First-principles data

Q: What does rMS-RPBEl give for Pb2SnS3 (Pmmn) (+1% biaxial strain in the (001) plane)?
A: The V/N is 28 Å^3/atom.

Task: estimate the r²SCAN+D3(BJ) result for As8Te3 (R-3m) (-3% biaxial strain in the (0001) plane).
Answer: V/N 24 Å^3/atom

Task: estimate the SevenNet-0+D3(BJ) (machine-learned potential) result for ZrTiPt2Si2 (R3m, rhombohedral).
Answer: V/N 18 Å^3/atom

Task: estimate the rVV10 result for SiMnSe4 (C2/m, monoclinic) (-0.5% biaxial strain in the (100) plane).
Answer: V/N 21 Å^3/atom

Q: What does GGA-PBEsol give for Sc5IrIn4 (P4/mmm)?
A: The V/N is 21 Å^3/atom.

Task: estimate the r²SCAN result for RuTiTaO6 (P42nm) (-0.5% biaxial strain in the (001) plane).
Answer: V/N 11 Å^3/atom

Q: What does PET-OMat-S (machine-learned potential) give for TiTa2CoAl8 (Pmm2, orthorhombic)?
A: The V/N is 15 Å^3/atom.

Task: estimate the GGA-PBEsol result for CdSnZn2Te4 (I-4, tetragonal) (+0.75% biaxial strain in the (001) plane).
Answer: V/N 33 Å^3/atom

Q: What does HSE give for Ag2ZnSiS4 (I-4) (-1.5% biaxial strain in the (001) plane)?
A: The V/N is 21 Å^3/atom.

Q: What does rigid-ion Morse (force field) give for Mg2ZrTiO6 (R3) (+1.2% biaxial strain in the (11-20) plane)?
A: The V/N is 11 Å^3/atom.

Q: What does LDA give for YUBi2 (P4/mmm, tetragonal)?
A: The V/N is 29 Å^3/atom.

Task: estimate the PET-OMAD-S (machine-learned potential) result for Mo4AuGeC2 (P-6m2, hexagonal).
Answer: V/N 13 Å^3/atom